GGA-PBEsol gives orthorhombic Cu₃Ba₂S₅ (Cmmm, no. 65) ((001)-plane biaxial strain: +2%) a maximum first-shell S–neighbour separation r_max of 2.457 Å and a lattice strain Δd/d0 of the (001) planes of -1.246 %.

GGA-PBEsol predicts that SnS (Pnma) (+1.2% uniaxial strain along [001]) has a maximum first-shell S–neighbour separation r_max of 2.666 Å and an avg. transverse strain εT of -0.352 %.

HSE06+D3 gives triclinic Se₅S₃ (P1, no. 1) (P = 8 GPa) a maximum first-shell S–neighbour separation r_max of 2.267 Å and a volume strain εV of -30.40 %.

r²SCAN predicts that triclinic ordered Mg₀.₅Zn₀.₅Se₀.₅S₀.₅ (P1, no. 1) ((001)-plane biaxial strain: -2.4%) has a maximum first-shell S–neighbour separation r_max of 2.472 Å and a lattice strain Δd/d0 of the (001) planes of 2.187 %.

r²SCAN predicts that orthorhombic TaCu₃S₂Te₂ (Cmm2, no. 35) (+1.5% uniaxial strain parallel to [010]) has a maximum first-shell S–neighbour separation r_max of 2.367 Å and an avg. transverse strain εT of -0.254 %.

r²SCAN gives orthorhombic TiAgCuFr₂S₄ (C222, no. 21) (+2% uniaxial strain parallel to [010]) a maximum first-shell S–neighbour separation r_max of 2.586 Å.

HSE gives triclinic SnCu₂BeSeS₃ (P1, no. 1) a maximum first-shell S–neighbour separation r_max of 2.430 Å.

r²SCAN gives orthorhombic Y₂S₂Se (Immm, no. 71) a maximum first-shell S–neighbour separation r_max of 2.727 Å.

r²SCAN predicts that insoluble anhydrite (CaSO₄) has a maximum first-shell S–neighbour separation r_max of 1.480 Å.

GGA-PBEsol gives Ba2YAg5S6 (C2/m) (+1% biaxial strain in the (010) plane) a maximum first-shell S–neighbour separation r_max of 3.245 Å and a lattice strain Δd/d0 of the (010) planes of -0.817 %.

HSE gives monoclinic ordered Rb₀.₅Cs₀.₂₅K₀.₂₅AgS (C2/m, no. 12) ((100)-plane biaxial strain: +2%) a maximum first-shell S–neighbour separation r_max of 2.623 Å and a lattice strain Δd/d0 of the (100) planes of -1.329 %.

r²SCAN gives CoAsS (Pmn21) a maximum first-shell S–neighbour separation r_max of 2.326 Å.

r²SCAN gives monoclinic ZrHf₂S₆ (Cm, no. 8) (-1% uniaxial strain parallel to [100]) a maximum first-shell S–neighbour separation r_max of 2.618 Å and an avg. transverse strain εT of 0.494 %.

HSE gives Cs2Cd2SSe2 (C2/m) (+2% biaxial strain in the (100) plane) a maximum first-shell S–neighbour separation r_max of 2.492 Å and a lattice strain Δd/d0 of the (100) planes of -1.502 %.

r²SCAN gives monoclinic CsHS (P2₁/m, no. 11) ((010)-plane biaxial strain: +1%) a maximum first-shell S–neighbour separation r_max of 1.344 Å.

HSE06+D3 predicts that monoclinic ZrS₂Br₂ (C2/m, no. 12) ((001)-plane biaxial strain: -1%) has a maximum first-shell S–neighbour separation r_max of 2.036 Å and a lattice strain Δd/d0 of the (001) planes of 0.552 %.

rVV10 gives orthorhombic SiS (Cmc2₁, no. 36) ((010)-plane biaxial strain: +3%) a maximum first-shell S–neighbour separation r_max of 2.201 Å and a lattice strain Δd/d0 of the (010) planes of -3.175 %.

r2SCAN+D3(BJ) gives triclinic WSCl₄ (P1̄, no. 2) (P = 1 GPa) a maximum first-shell S–neighbour separation r_max of 2.081 Å and a volume strain εV of -6.819 %.

r²SCAN predicts that Sr2Hf3S8 (C2/m) (at 6 GPa) has a maximum first-shell S–neighbour separation r_max of 2.889 Å and a volume strain εV of -8.649 %.

r²SCAN predicts that Cu3PS4 (Pmn21) (-1.5% biaxial strain in the (010) plane) has a maximum first-shell S–neighbour separation r_max of 2.298 Å and a lattice strain Δd/d0 of the (010) planes of 1.355 %.

r²SCAN predicts that monoclinic ordered Mg₀.₅Cd₀.₅S₀.₂₅Te₀.₇₅ (Cm, no. 8) ((001)-plane biaxial strain: -1.2%) has a maximum first-shell S–neighbour separation r_max of 2.595 Å and a lattice strain Δd/d0 of the (001) planes of 1.447 %.

r²SCAN gives orthorhombic FeS₂ a maximum first-shell S–neighbour separation r_max of 2.248 Å.

HSE predicts that orthorhombic AgMgCsS₂ (Cmme, no. 67) has a maximum first-shell S–neighbour separation r_max of 2.471 Å.

HSE predicts that ottemannite (Sn₂S₃) has a maximum first-shell S–neighbour separation r_max of 2.688 Å.